DFT results

formula & symmetry & case & theory & remark & result \\
\hline
IGZO & P2/m, no. 10 & (Li$_{\mathrm{Zn}}$ + N$_{\mathrm{O}}$) complex, with its cations ordered, on the O site with 2 Ga + 2 Zn neighbours at a mean 2.03 Å, net spin 1 μB at charge +1 and 0 μB at charge 0 & DD-r2SCAN & one charge is never the lowest (negative U); such barriers missed their lab check, and real ones can be far lower & electron capture barrier E$_b$ (classical, CCD, initial charge state q = +1) 0.01 eV; activation barrier for capture of an electron at charge +1, Marcus model 0.02 eV; Marcus activation energy for hole capture by the defect in charge state 0 0.07 eV \\
quartz (silica) & P3$_2$21, no. 154 & (Sn$_{\mathrm{Si}}$ + H$_{\mathrm{i}}$) complex, net spin 1 μB at charge 0 and 0 μB at charge -1 & r2SCAN & it has rearranged away from the named sites; the carrier changes its orbital on the way; from an extrapolated curve; such barriers missed their lab check, and real ones can be far lower & classical barrier for hole capture at charge state -1 (configuration-coordinate diagram) 1.96 eV \\
4H-silicon carbide & - & (Mg$_{\mathrm{Si}}$ + C$_{\mathrm{i}}$) complex, on the quasi-cubic site of Si, net spin 0 μB at charge +2 and 1 μB at charge +1, in a metastable form at charge +2 & HISS & it has rearranged away from the named sites; the same atoms are lower as another defect; such barriers missed their lab check, and real ones can be far lower & classical barrier for hole capture at charge state +1 (configuration-coordinate diagram) 0.00 eV; Marcus activation energy for hole capture by the defect in charge state +1 0.00 eV \\
beta-gallium(III) oxide & C2/m, no. 12 & (S$_{\mathrm{O}}$ + V$_{\mathrm{O}}$) complex, on the O site with 3 Ga neighbours at a mean 1.91 Å and the O site with 4 Ga neighbours at a mean 2.01 Å, net spin 0 μB at charge +2 and 1 μB at charge +1, in a metastable form at charge +1 & DD-r2SCAN & one charge is never the lowest (negative U); from an extrapolated curve; such barriers missed their lab check, and real ones can be far lower & electron capture barrier E$_b$ (classical, CCD, initial charge state q = +2) 0.01 eV; activation barrier for capture of an electron at charge +2, Marcus model 0.03 eV \\
β-silicon nitride & P6$_3$/m, no. 176 & (C$_{\mathrm{Si}}$ + Hf$_{\mathrm{Si}}$) complex, net spin 1 μB at charge +1 and 0 μB at charge 0, in a metastable form at charge 0 & r2SCAN & from an extrapolated curve; such barriers missed their lab check, and real ones can be far lower & classical barrier for hole capture at charge state 0 (configuration-coordinate diagram) 0.03 eV; Marcus activation energy for hole capture by the defect in charge state 0 0.04 eV \\
ZB gallium arsenide & - & (S$_{\mathrm{As}}$ + V$_{\mathrm{Ga}}$) complex, net spin 1 μB at charge -1 and 0 μB at charge -2 & r2SCAN & such barriers missed their lab check, and real ones can be far lower & electron capture barrier E$_b$ (classical, CCD, initial charge state q = -1) 0.35 eV; activation barrier for capture of an electron at charge -1, Marcus model 0.60 eV; Marcus activation energy for hole capture by the defect in charge state -2 0.16 eV \\
c-indium(III) oxide & - & point defect Te$_{\mathrm{O}}$, net spin 0 μB at charge +4 and 1 μB at charge +3 & r2SCAN & it has rearranged away from the named sites; one charge is never the lowest (negative U); from an extrapolated curve; such barriers missed their lab check, and real ones can be far lower & electron capture barrier E$_b$ (classical, CCD, initial charge state q = +4) 0.05 eV; activation barrier for capture of an electron at charge +4, Marcus model 0.06 eV \\
HZO & Pc, no. 7 & (Y$_{\mathrm{Zr}}$ + H$_{\mathrm{i}}$) complex, net spin 0 μB at charge 0 and 1 μB at charge -1 & r2SCAN & one charge is never the lowest (negative U); one charge would lose its carrier to a band; from an extrapolated curve; such barriers missed their lab check, and real ones can be far lower & electron capture barrier E$_b$ (classical, CCD, initial charge state q = 0) 0.31 eV; activation barrier for capture of an electron at charge 0, Marcus model 0.33 eV \\
tetragonal STO & - & vanadium-for-Ti substitution, net spin 1 μB at charge 0 and 2 μB at charge -1 & HISS & the carrier changes its orbital on the way; depends on the cell's size; may include a distortion of the host itself; from an extrapolated curve; such barriers missed their lab check, and real ones can be far lower & classical barrier for hole capture at charge state -1 (configuration-coordinate diagram) 0.57 eV \\
wurtzite gallium nitride & P6$_3$mc, no. 186 & (Be$_{\mathrm{Ga}}$ + V$_{\mathrm{N}}$) complex, net spin 1 μB at charge +1 and 0 μB at charge 0 & DD-r2SCAN & one charge is never the lowest (negative U); such barriers missed their lab check, and real ones can be far lower & electron capture barrier E$_b$ (classical, CCD, initial charge state q = +1) 0.63 eV; activation barrier for capture of an electron at charge +1, Marcus model 0.63 eV; Marcus activation energy for hole capture by the defect in charge state 0 0.01 eV \\
cubic yttria & - & point defect Bi$_{\mathrm{Y}}$, on the Y site with 6 O neighbours at a mean 2.28 Å, net spin 0 μB at charge +2 and 1 μB at charge +1 & DD-r2SCAN & one charge is never the lowest (negative U); from an extrapolated curve; such barriers missed their lab check, and real ones can be far lower & electron capture barrier E$_b$ (classical, CCD, initial charge state q = +2) 1.56 eV \\
monoclinic ZrO2 & P21/c & interstitial C, net spin 1 μB at charge +3 and 0 μB at charge +2, in a metastable form at charge +2 & DD-r2SCAN & one charge is never the lowest (negative U); such barriers missed their lab check, and real ones can be far lower & electron capture barrier E$_b$ (classical, CCD, initial charge state q = +3) 0.35 eV; activation barrier for capture of an electron at charge +3, Marcus model 0.18 eV \\